Computed values

diamond cubic Si (Fd-3m), Au on Si's site next to Sn on Si's site, charge +1, spin 1, about C3v symmetry, nucleus: Si with 3 Si at 2.34 to 2.37 Å and 1 Sn at 2.54 Å, 4.24 Å from the atom with the most spin, mean of 3 alike by HSE06 hybrid DFT (remark: the ground state is unsure) => local spin population from Voronoi analysis 0.022 electrons, N$_s$↑ − N$_s$↓ in the atom's PAW sphere 0.001 electrons, PAW-sphere p spin population of the atom 0.010 electrons
ferroelectric orthorhombic hafnium dioxide, complex formed by a substitutional aluminum impurity at the hafnium site and a substitutional aluminum impurity at the hafnium site, charge -1, spin 1/2, about C1 symmetry, nucleus: Hf with 7 O at 2.05 to 2.31 Å, 3.56 Å from the atom with the most spin by DD-PBE0 on HSE06 geometries (remark: this charge is never the stable one; the electron may be partly the host's own) => local spin population from Voronoi analysis 0.001 electrons
zinc-blende indium(III) phosphide, complex formed by a substitutional silicon impurity at the indium site and a substitutional oxygen impurity at the phosphorus site, charge +1, spin 1/2, about Cs symmetry, nucleus: Si with 1 O at 1.62 Å and 3 P at 2.30 to 2.37 Å, part of the defect, 4.22 Å from the atom with the most spin by r2SCAN on HSE06 geometries (remark: this charge is never the stable one) => local spin population from Voronoi analysis 0.013 electrons
α-aluminium oxide (R$\bar{3}$c), complex formed by a substitutional fluorine impurity at the oxygen site and a substitutional chlorine impurity at the oxygen site, charge +1, spin 1/2, about C1 symmetry, nucleus: Al with 4 O at 1.77 to 2.01 Å and 1 Cl at 2.18 Å, 2.56 Å from the atom with the most spin by DD-PBE0 on HSE06 geometries (remark: this charge is never the stable one) => local spin population from Voronoi analysis 0.237 electrons
rutile stannic oxide, complex formed by a substitutional indium impurity at the tin site and a substitutional indium impurity at the tin site, charge +1, spin 3/2, about C1 symmetry, nucleus: Sn with 6 O at 2.01 to 2.17 Å, 3.79 Å from the atom with the most spin by r2SCAN on HSE06 geometries (remark: a lower, rearranged state exists; a state with opposed spins is lower; the ground state is unsure) => local spin population from Voronoi analysis -0.007 electrons
beta-Ga2O3 (C2/m), F on O's site next to Li on Ga's site, charge 0, spin 1/2, on the Ga site with 4 O at a mean 1.84 Å and the O site with 3 Ga at a mean 1.91 Å, about C1 symmetry, nucleus: F with 1 Li at 1.93 Å and 2 Ga at 2.02 to 2.03 Å, part of the defect, 3.01 Å from the atom with the most spin by r2SCAN on HSE06 geometries => local spin population from Voronoi analysis 0.001 electrons
hafnium zirconate (Pc), complex formed by a substitutional tungsten impurity at the hafnium site and a substitutional strontium impurity at the hafnium site, polar orthorhombic phase, Hf and Zr in alternate (001) planes, charge -2, spin 1, about C1 symmetry, nucleus: Hf with 7 O at 2.04 to 2.25 Å, 3.49 Å from the atom with the most spin by DD-PBE0 on HSE06 geometries => local spin population from Voronoi analysis 0.004 electrons
cubic diamond (carbon), complex formed by substitutional magnesium and substitutional aluminum, charge +1, spin 1, about C3v symmetry, nucleus: C with 4 C at 1.54 to 1.55 Å, 2.52 Å from the atom with the most spin, mean of 3 alike by r2SCAN on HSE06 geometries => local spin population from Voronoi analysis 0.011 electrons